Formula	Symmetry	Functional	Remark	Formation enthalpy [eV/atom]
Ga2AlPAs2	I-4m2	r²SCAN	doubtful: it includes the strain energy of another functional's geometry	-0.5
LuAl<sub>3</sub>	No. 194	GGA-PBEsol	-	-0.4